FeCu2SiSe4 in Fmm2 | r2SCAN (remark: not the ground state) | volume per atom: 21.1 Å3/atom